{"compound": "Si", "system": "Au–Sb complex (Au_Si–Sb_Si), charge +1, spin 1/2, about Cs symmetry, nucleus: Au with 3 Si at 2.41 to 2.42 Å and 1 Sb at 2.61 Å, part of the defect, 2.42 Å from the atom with the most spin", "method": "r²SCAN on HSE06 geometries", "remark": "transition-metal guests' couplings missed their lab check; the ground state is unsure", "¹⁹⁷Au isotropic hyperfine coupling constant [MHz]": -38.6, "¹⁹⁷Au anisotropic hyperfine coupling b (A∥ = a + 2b) [MHz]": 17.8}